Computed values

CuAl (C2/m), Co on Al's site, the 4i Al site whose nearest neighbor is Cu at 2.43 Å, cell with β = 125° by r2SCAN + defect scattering theory (remark: not checked against measurements; the functionals differ widely) -> direction-averaged residual resistivity per atomic percent in the dilute limit 6.43 μΩ cm per at.%, a-axis residual resistivity per atomic percent in the dilute limit 7.94 μΩ cm per at.%, dilute-limit defect resistivity per at.% for current along b 5.08 μΩ cm per at.%, residual resistivity increase per at.% of defects along [001], dilute limit 5.69 μΩ cm per at.%
the gas-phase protolysis WOCl4 + HCOOH → WO(HCOO)Cl3 + HCl by ωB97X-D3(BJ) -> W-O bond length in the first product (bond formed by the reaction) 2.05 angstrom, MBO(W–O) for the new bond in the first product 1.03, Hirshfeld charge of W in the first product 0.71 e, H–Cl internuclear separation for the new bond in the second-listed product 1.28 angstrom, Mayer's bond order for the new hydrogen-chlorine bond in the second-listed product 0.99
Au (Fm-3m), Mo solute atom at an Au lattice site, coherent TB on (111), by r2SCAN meta-GGA -> local magnetic moment on Mo in the site adjacent to the fault plane 2.51 μB, magnetic moment of Mo far from the fault 2.42 μB
HfO2 (polar orthorhombic Pca2₁) doped with Al on 6.25% of the cation sublattice and charge-balanced by vacancies on 1.56% of O sites, clamped to the polar phase's (111) plane at +1% biaxial strain, in its own lowest orientation, one quasi-random Hf30Al2O63 cell by DFT-LDA (remark: not checked against measurements) -> shortest cell edge in the pseudocubic setting 4.970 angstrom, pseudocubic lattice parameter bpc, with apc ≤ bpc ≤ cpc 4.993 angstrom, maximum pseudocubic lattice parameter 5.193 angstrom
added Ni atom in a-SiO2, Fermi level at mid-gap by HSE06 on r2SCAN geometries (remark: not checked against measurements; a learned potential made the glass) -> stable charge state q 1 e
surface reaction RuO(C2H5)F3* + H* ⟶ RuOF3* + C2H6* on the Ru(0001) slab by r2SCAN+rVV10//rev-vdW-DF2 (remark: this method puts whole depositions too far uphill) -> reaction energy at infinite separation of the adsorbed species 0.22 eV
InP (space group F-43m) doped with Se to 1.2×10²¹ cm⁻³ (6.25% substitution of P), periodic array of neutral dopants, at the undoped r2SCAN+rVV10 lattice, no spin-orbit coupling by HSE06 on r2SCAN geometries (remark: not checked against measurements) -> doped-to-undoped band velocity ratio at the Fermi surface, corrected for supercell band folding 1.01, Bloch character of the unfolded band at the Fermi energy 86 %, Se character of the band at the Fermi surface 4.9 %, host band weight on the substitution site before doping (at the Fermi surface) 2.7 %
surface reaction cyclo[CCHCHCHCHCH](ads) → cyclo[CCCHCHCHCH](ads) + H(ads) on Ir(111) by harmonic transition-state theory on optB88-vdW//rev-vdW-DF2 (remark: the same calculation in rev-vdW-DF2 missed its lab check on barriers) -> log₁₀ of the forward rate constant kf (s⁻¹) at 200 °C 5.6, log₁₀ of the forward rate constant kf (s⁻¹) at 300 °C 7.1, log₁₀ of the forward rate constant kf (s⁻¹) at 400 °C 8.1, log₁₀(k_−1/s⁻¹), reverse step, per site with θ = 1 for each reacting adsorbate, T = 300 °C 5.6
clean Si(001)-(2×1) surface, band of the As-H stretch of AsH2 bonded to Ge (the higher in wavenumber of 2 such; one mode per cell) at the reacting site after the step AsH3(g) → AsH2* + H* (at neighbouring atoms of two dimers in one row (bare Ge and bare Ge)), 2.4 nm² cell by DFT (PBEsol) (remark: not checked against measurements; the product may have lower forms) -> infrared band strength per cell for out-of-plane polarisation 2.1 km/mol
Zr-doped Mo(110) (one substitutional dopant, site 4.4 Å below the surface) by rev-vdW-DF2 -> h_Zr above the clean-surface top atomic plane -4.34 angstrom, Zr offset from the lattice site 0.03 angstrom, nearest Zr–Mo separation 2.77 angstrom, net charge on zirconium (Bader partitioning) 1.05 e, maximum relaxation distance of any host atom 0.08 angstrom
gas-phase reaction e + Ru(OH) → Ru⁺ + OH + 2e by CCSD(T)//ωB97X-D3(BJ) (remark: not checked against measurements; an atom's spin-orbit lowering may be too small) -> thermochemical threshold at 0 K 10.47 eV
TaSi2 (P6222), dissolved Au, rich limits set by the pure elements or spontaneous vacancies, ignoring other compounds by r2SCAN meta-GGA (remark: this method missed its lab check; this route is in doubt) -> equilibrium activation energy Q for diffusion via Ta vacancies in the Ta-rich limit, measured from its lowest-energy site 11.80 eV, equilibrium Ea for Ta-vacancy-assisted diffusion from the ground-state site, Si-rich 8.35 eV
single Rh adatom at a B-type step on Rh(111) with 50% In in the edge row, at every other site by transition-state theory on r2SCAN+rVV10 with PBEsol's prefactor (remark: this method missed its lab check on barriers; the adatom is metastable, as it's lower once it enters or rearranges the surface; the slab's magnetism may be an artefact; the added element's arrangement is assumed) -> ledge-diffusion hop rate per path along the step bottom at 25 °C 2.7 s⁻¹, ledge-diffusion hop rate per path along the step bottom at 100 °C 660 s⁻¹, ledge-diffusion hop rate per path along the step bottom at 250 °C 360000 s⁻¹, ledge-diffusion hop rate per path along the step bottom at 400 °C 1.2e+07 s⁻¹
atomic Ti adsorbed on N/Ti-terminated TiN(100) by rev-vdW-DF2 -> shortest Ti-N distance (adsorbate Ti, surface N) 2.02 angstrom, nearest-neighbor distance from adsorbate Ti to surface Ti 2.44 angstrom
RuAl (Pm-3m), substrate-free layer, 1.05 nm thick, parallel to the (110) plane, 5 atomic layers, with 7.9 H atoms/nm² adsorbed in an ordered layer on the top face, 300 K, current along [1-10] by RPBE on rescaled r2SCAN geometries (remark: not checked against measurements; functionals differ widely on its moments) -> conductance per unit width in the ballistic limit 9.74 G₀/nm, Sharvin conductance per unit cross section GSh/A 0.707 ×10¹⁵ S/m², ballistic conductance per unit area relative to bulk 0.532, relative conductivity σ/σ_bulk (constant-τ approximation, same τ for both) 0.442, ballistic conductance relative to the clean film along the same crystal direction 0.779
non-polar orthorhombic (Pbcn) HfO2 with Sc on 3.12% of the cation sites and Nb on 3.12% of the cation sites, stress-free, one quasi-random Hf30ScNbO64 cell by r2SCAN+rVV10 -> average effective coordination number of O 2.9, average bond length of O 2.077 angstrom